Relaxed structures from a DFT study of the reaction W(CO)6 → W(CO)5* + CO* (dissociative adsorption) on bare Pt(111)

They can include metastable forms and reference structures, such as a clean host or a free molecule. Learned potentials proposed many of the starting structures, and made any amorphous part.

A slab (C6O6Pt64W), relaxed in r2SCAN+rVV10 with the first 32 atoms held:
77
Lattice="11.1024 0 0 -5.5512 9.615 0 0 0 25" pbc="T T F"
Pt 0 1.603 6
Pt 2.776 1.603 6
Pt 5.551 1.603 6
Pt 8.327 1.603 6
Pt -1.388 4.006 6
Pt 1.388 4.006 6
Pt 4.163 4.006 6
Pt 6.939 4.006 6
Pt -2.776 6.41 6
Pt 0 6.41 6
Pt 2.776 6.41 6
Pt 5.551 6.41 6
Pt -4.163 8.814 6
Pt -1.388 8.814 6
Pt 1.388 8.814 6
Pt 4.163 8.814 6
Pt 1.388 0.801 8.266
Pt 4.163 0.801 8.266
Pt 6.939 0.801 8.266
Pt 9.715 0.801 8.266
Pt 0 3.205 8.266
Pt 2.776 3.205 8.266
Pt 5.551 3.205 8.266
Pt 8.327 3.205 8.266
Pt -1.388 5.609 8.266
Pt 1.388 5.609 8.266
Pt 4.163 5.609 8.266
Pt 6.939 5.609 8.266
Pt -2.776 8.012 8.266
Pt 0 8.012 8.266
Pt 2.776 8.012 8.266
Pt 5.551 8.012 8.266
Pt 5.553 -0.001 10.477
Pt 8.326 -0.001 10.477
Pt -1.39 2.412 10.494
Pt 1.388 2.404 10.496
Pt 4.167 2.413 10.494
Pt 6.94 2.461 10.536
Pt -0.009 4.806 10.494
Pt 2.786 4.806 10.494
Pt -1.437 7.183 10.536
Pt 1.388 7.213 10.477
Pt 4.213 7.183 10.535
Pt -5.544 9.608 10.494
Pt -2.781 9.608 10.494
Pt 5.577 4.822 10.615
Pt 8.302 4.822 10.614
Pt 6.94 7.182 10.615
Pt 5.524 1.561 12.749
Pt 8.357 1.561 12.749
Pt 0.052 6.406 12.749
Pt 2.726 6.406 12.749
Pt -1.365 8.86 12.75
Pt 4.143 8.86 12.749
Pt 0.012 1.609 12.785
Pt 2.766 1.609 12.785
Pt -1.341 3.98 12.791
Pt 1.389 3.994 12.785
Pt 4.119 3.98 12.792
Pt 1.389 8.814 12.78
Pt -4.162 8.866 12.792
Pt 6.94 3.911 13.023
Pt -2.69 6.458 13.021
Pt 5.468 6.459 13.02
C 6.943 3.374 14.897
C -2.219 6.716 14.896
C 5.002 6.73 14.895
W 6.937 5.614 15.315
O 6.947 2.395 15.533
O -1.364 7.196 15.529
O 4.152 7.221 15.526
C 5.582 4.833 16.57
C 8.283 4.833 16.581
C 6.941 7.187 16.559
O -2.075 4.399 17.329
O 4.83 4.397 17.31
O -4.159 8.063 17.291

A slab (C6O6Pt64W), relaxed in r2SCAN+rVV10 with the first 32 atoms held:
77
Lattice="11.1024 0 0 -5.5512 9.615 0 0 0 25" pbc="T T F"
Pt 0 1.602 6
Pt 2.776 1.602 6
Pt 5.551 1.602 6
Pt 8.327 1.602 6
Pt -1.388 4.006 6
Pt 1.388 4.006 6
Pt 4.163 4.006 6
Pt 6.939 4.006 6
Pt -2.776 6.41 6
Pt 0 6.41 6
Pt 2.776 6.41 6
Pt 5.551 6.41 6
Pt -4.163 8.814 6
Pt -1.388 8.814 6
Pt 1.388 8.814 6
Pt 4.163 8.814 6
Pt 1.388 0.801 8.266
Pt 4.163 0.801 8.266
Pt 6.939 0.801 8.266
Pt 9.715 0.801 8.266
Pt 0 3.205 8.266
Pt 2.776 3.205 8.266
Pt 5.551 3.205 8.266
Pt 8.327 3.205 8.266
Pt -1.388 5.609 8.266
Pt 1.388 5.609 8.266
Pt 4.163 5.609 8.266
Pt 6.939 5.609 8.266
Pt -2.776 8.012 8.266
Pt 0 8.012 8.266
Pt 2.776 8.012 8.266
Pt 5.551 8.012 8.266
Pt 0.001 0 10.509
Pt 2.776 -0.001 10.508
Pt 5.55 0 10.509
Pt 8.327 -0.001 10.509
Pt -1.388 2.404 10.509
Pt 1.388 2.404 10.508
Pt 4.164 2.405 10.511
Pt 6.939 2.403 10.508
Pt -2.775 4.808 10.508
Pt 0.001 4.808 10.509
Pt 2.776 4.807 10.511
Pt 5.55 4.807 10.511
Pt -4.163 7.21 10.509
Pt -1.388 7.211 10.508
Pt 1.387 7.211 10.509
Pt 4.164 7.211 10.509
Pt -0.002 1.602 12.79
Pt 2.775 1.602 12.783
Pt 5.551 1.601 12.792
Pt 8.328 1.601 12.79
Pt -1.385 4.005 12.789
Pt 1.386 4.007 12.792
Pt 4.163 4.006 12.803
Pt 6.94 4.006 12.784
Pt -2.775 6.412 12.79
Pt -0.002 6.409 12.79
Pt 2.775 6.411 12.784
Pt 5.552 6.41 12.793
Pt -4.165 8.812 12.789
Pt -1.386 8.812 12.79
Pt 1.387 8.816 12.789
Pt 4.163 8.815 12.79
O 2.797 1.647 15.738
O 6.895 3.995 15.744
O 2.818 6.368 15.741
C 3.303 2.515 16.286
C 5.89 3.995 16.292
C 3.316 5.495 16.29
W 4.168 4 17.401
C 4.994 2.552 18.592
C 2.499 4.001 18.591
C 5.003 5.438 18.599
O 5.451 1.747 19.262
O 1.573 4.005 19.259
O 5.466 6.234 19.274

A slab (C6O6Pt64W), relaxed in r2SCAN+rVV10 with the first 32 atoms held:
77
Lattice="11.1024 0 0 -5.5512 9.615 0 0 0 25" pbc="T T F"
Pt 0 1.603 6
Pt 2.776 1.603 6
Pt 5.551 1.603 6
Pt 8.327 1.603 6
Pt -1.388 4.006 6
Pt 1.388 4.006 6
Pt 4.163 4.006 6
Pt 6.939 4.006 6
Pt -2.776 6.41 6
Pt 0 6.41 6
Pt 2.776 6.41 6
Pt 5.551 6.41 6
Pt -4.163 8.814 6
Pt -1.388 8.814 6
Pt 1.388 8.814 6
Pt 4.163 8.814 6
Pt 1.388 0.801 8.266
Pt 4.163 0.801 8.266
Pt 6.939 0.801 8.266
Pt 9.715 0.801 8.266
Pt 0 3.205 8.266
Pt 2.776 3.205 8.266
Pt 5.551 3.205 8.266
Pt 8.327 3.205 8.266
Pt -1.388 5.609 8.266
Pt 1.388 5.609 8.266
Pt 4.163 5.609 8.266
Pt 6.939 5.609 8.266
Pt -2.776 8.012 8.266
Pt 0 8.012 8.266
Pt 2.776 8.012 8.266
Pt 5.551 8.012 8.266
Pt 0.023 0.015 10.512
Pt 8.314 0.001 10.487
Pt 1.398 2.428 10.49
Pt 4.184 2.433 10.526
Pt 6.912 2.405 10.517
Pt 9.7 2.409 10.475
Pt -0.004 4.837 10.488
Pt 2.795 4.833 10.494
Pt 8.29 4.796 10.507
Pt 1.403 7.241 10.498
Pt -1.378 7.253 10.53
Pt 2.787 0.009 10.568
Pt 5.503 0.033 10.62
Pt 5.569 4.854 10.572
Pt -4.15 7.235 10.57
Pt 4.212 7.214 10.56
Pt -2.668 6.337 12.743
Pt 8.359 1.603 12.767
Pt -0.025 1.734 12.758
Pt 2.78 1.705 12.776
Pt -1.346 4.024 12.756
Pt 1.413 4.077 12.782
Pt 4.138 4.109 12.796
Pt 0.057 6.442 12.785
Pt 2.798 6.466 12.801
Pt 1.386 8.835 12.806
Pt 4.125 8.869 12.771
Pt 6.969 4.005 12.903
Pt -4.241 9.023 12.871
Pt 5.544 1.618 12.961
Pt 5.624 6.509 13.058
Pt -1.417 8.82 13.088
C 6.129 2.914 14.367
W -3.417 7.563 14.912
C -4.43 9.377 15.025
C 5.84 6.562 15.211
C -1.568 8.593 15.209
O 0.606 0.685 15.513
O 6.088 2.982 15.532
C -2.471 5.851 15.518
O 5.007 6.104 15.883
O -0.742 9.013 15.915
O -1.952 4.934 15.962
C -3.561 7.9 16.922
O -3.656 8.128 18.029

A slab (C6O6Pt64W), relaxed in r2SCAN+rVV10 with the first 32 atoms held:
77
Lattice="11.1024 0 0 -5.5512 9.615 0 0 0 25" pbc="T T F"
Pt 0 1.603 6
Pt 2.776 1.603 6
Pt 5.551 1.603 6
Pt 8.327 1.603 6
Pt -1.388 4.006 6
Pt 1.388 4.006 6
Pt 4.163 4.006 6
Pt 6.939 4.006 6
Pt -2.776 6.41 6
Pt 0 6.41 6
Pt 2.776 6.41 6
Pt 5.551 6.41 6
Pt -4.163 8.814 6
Pt -1.388 8.814 6
Pt 1.388 8.814 6
Pt 4.163 8.814 6
Pt 1.388 0.801 8.266
Pt 4.163 0.801 8.266
Pt 6.939 0.801 8.266
Pt 9.715 0.801 8.266
Pt 0 3.205 8.266
Pt 2.776 3.205 8.266
Pt 5.551 3.205 8.266
Pt 8.327 3.205 8.266
Pt -1.388 5.609 8.266
Pt 1.388 5.609 8.266
Pt 4.163 5.609 8.266
Pt 6.939 5.609 8.266
Pt -2.776 8.012 8.266
Pt 0 8.012 8.266
Pt 2.776 8.012 8.266
Pt 5.551 8.012 8.266
Pt 2.756 0.016 10.512
Pt 5.565 0.003 10.486
Pt -1.404 2.44 10.528
Pt 1.381 2.429 10.488
Pt 4.18 2.411 10.475
Pt 6.967 2.409 10.52
Pt -0.043 4.823 10.525
Pt 2.769 4.833 10.49
Pt 5.58 4.806 10.492
Pt 1.362 7.232 10.499
Pt 4.151 7.25 10.53
Pt 8.374 0.024 10.59
Pt 11.091 0.008 10.564
Pt -2.789 4.853 10.577
Pt -4.174 7.236 10.571
Pt -1.439 7.217 10.565
Pt 5.444 6.34 12.744
Pt 5.539 1.615 12.773
Pt 0.015 1.692 12.763
Pt 2.812 1.741 12.761
Pt 4.14 4.022 12.756
Pt 1.356 4.078 12.784
Pt 2.714 6.439 12.781
Pt -0.024 6.463 12.805
Pt -1.335 8.878 12.774
Pt 1.4 8.851 12.801
Pt 8.344 1.602 12.916
Pt 6.899 4.024 12.869
Pt -1.388 4.095 12.915
Pt -4.071 9.03 12.869
Pt -2.849 6.543 13.061
Pt 4.196 8.814 13.073
C 8.313 3.229 14.207
W 6.188 7.577 14.911
C -3.915 9.398 15.028
C -3.041 6.645 15.225
C 4.347 8.627 15.196
O 8.282 3.245 15.387
O 2.145 0.709 15.516
C 5.243 5.864 15.508
O -2.173 6.257 15.895
O 3.53 9.074 15.896
O 4.722 4.947 15.952
C 6.312 7.887 16.928
O 6.403 8.092 18.04

A slab (C6O6Pt64W), relaxed in r2SCAN+rVV10 with the first 32 atoms held:
77
Lattice="11.1024 0 0 -5.5512 9.615 0 0 0 25" pbc="T T F"
Pt 0 1.603 6
Pt 2.776 1.603 6
Pt 5.551 1.603 6
Pt 8.327 1.603 6
Pt -1.388 4.006 6
Pt 1.388 4.006 6
Pt 4.163 4.006 6
Pt 6.939 4.006 6
Pt -2.776 6.41 6
Pt 0 6.41 6
Pt 2.776 6.41 6
Pt 5.551 6.41 6
Pt -4.163 8.814 6
Pt -1.388 8.814 6
Pt 1.388 8.814 6
Pt 4.163 8.814 6
Pt 1.388 0.801 8.266
Pt 4.163 0.801 8.266
Pt 6.939 0.801 8.266
Pt 9.715 0.801 8.266
Pt 0 3.205 8.266
Pt 2.776 3.205 8.266
Pt 5.551 3.205 8.266
Pt 8.327 3.205 8.266
Pt -1.388 5.609 8.266
Pt 1.388 5.609 8.266
Pt 4.163 5.609 8.266
Pt 6.939 5.609 8.266
Pt -2.776 8.012 8.266
Pt 0 8.012 8.266
Pt 2.776 8.012 8.266
Pt 5.551 8.012 8.266
Pt 2.756 0.045 10.522
Pt 5.542 0.041 10.511
Pt 8.327 0.015 10.477
Pt 4.139 2.428 10.534
Pt -0.02 4.822 10.497
Pt 2.805 4.806 10.508
Pt -4.177 7.243 10.497
Pt -1.4 7.235 10.486
Pt 1.403 7.217 10.476
Pt 4.184 7.218 10.491
Pt -0.016 0.059 10.552
Pt -1.401 2.435 10.569
Pt 1.351 2.409 10.583
Pt 6.915 2.431 10.555
Pt 5.581 4.793 10.594
Pt 8.305 4.811 10.56
Pt 8.229 1.518 12.751
Pt 1.399 4.099 12.753
Pt 2.799 6.442 12.785
Pt 5.553 6.443 12.806
Pt -2.814 6.505 12.775
Pt 0.042 6.532 12.757
Pt -1.424 8.83 12.77
Pt 1.359 8.821 12.763
Pt 4.145 8.808 12.773
Pt -4.199 8.866 12.801
Pt 2.712 1.633 12.91
Pt 5.497 1.608 12.883
Pt 4.163 4.064 12.925
Pt -1.308 4.216 12.86
Pt -0.087 1.667 13.057
Pt 7.012 4.031 13.078
C 4.122 2.428 14.23
W 8.961 2.772 14.91
C -1.082 4.555 15.031
C -0.32 1.704 15.197
C 7.209 3.933 15.22
O 4.129 2.414 15.409
C 7.926 1.109 15.501
O -0.548 5.471 15.511
O 7.37 0.212 15.944
O 0.483 1.212 15.882
O 6.45 4.487 15.907
C 9.156 3.029 16.929
O -1.815 3.2 18.043

A slab (C6O6Pt64W), relaxed in r2SCAN+rVV10 with the first 32 atoms held:
77
Lattice="11.1024 0 0 -5.5512 9.615 0 0 0 25" pbc="T T F"
Pt 0 1.602 6
Pt 2.776 1.602 6
Pt 5.551 1.602 6
Pt 8.327 1.602 6
Pt -1.388 4.006 6
Pt 1.388 4.006 6
Pt 4.163 4.006 6
Pt 6.939 4.006 6
Pt -2.776 6.41 6
Pt 0 6.41 6
Pt 2.776 6.41 6
Pt 5.551 6.41 6
Pt -4.163 8.814 6
Pt -1.388 8.814 6
Pt 1.388 8.814 6
Pt 4.163 8.814 6
Pt 1.388 0.801 8.266
Pt 4.163 0.801 8.266
Pt 6.939 0.801 8.266
Pt 9.715 0.801 8.266
Pt 0 3.205 8.266
Pt 2.776 3.205 8.266
Pt 5.551 3.205 8.266
Pt 8.327 3.205 8.266
Pt -1.388 5.609 8.266
Pt 1.388 5.609 8.266
Pt 4.163 5.609 8.266
Pt 6.939 5.609 8.266
Pt -2.776 8.012 8.266
Pt 0 8.012 8.266
Pt 2.776 8.012 8.266
Pt 5.551 8.012 8.266
Pt 5.587 0.033 10.529
Pt -1.375 2.418 10.508
Pt 1.412 2.405 10.487
Pt 2.812 4.795 10.491
Pt -4.153 7.202 10.473
Pt -1.352 7.202 10.525
Pt 4.157 7.19 10.489
Pt -2.755 9.613 10.49
Pt 2.776 9.606 10.489
Pt 5.547 9.603 10.474
Pt 4.217 2.401 10.551
Pt 6.941 2.427 10.646
Pt -2.757 4.787 10.569
Pt 0.004 4.813 10.568
Pt 5.61 4.793 10.56
Pt 1.359 7.175 10.557
Pt -2.797 6.545 12.742
Pt 0.082 1.509 12.756
Pt 8.407 1.527 12.778
Pt 2.801 1.607 12.772
Pt 1.478 3.99 12.773
Pt 4.202 4.048 12.802
Pt 2.801 6.389 12.802
Pt 5.555 6.437 12.777
Pt -4.153 8.833 12.757
Pt -1.353 8.829 12.751
Pt 1.435 8.759 12.783
Pt 4.181 8.775 12.782
Pt -1.252 3.835 12.885
Pt 5.624 1.631 12.983
Pt 7.057 4.1 13.092
Pt -0.008 6.383 13.069
C 5.431 1.344 14.788
W -2.047 5.327 14.916
C -1.031 3.508 15.026
C 7.187 4.381 15.225
C -0.223 6.394 15.191
O -0.508 2.591 15.52
C -2.97 7.051 15.511
O 5.323 1.144 15.904
O 6.316 4.029 15.918
O 0.564 6.915 15.876
O -3.464 7.985 15.95
C -1.846 4.991 16.916
O -1.715 4.759 18.02
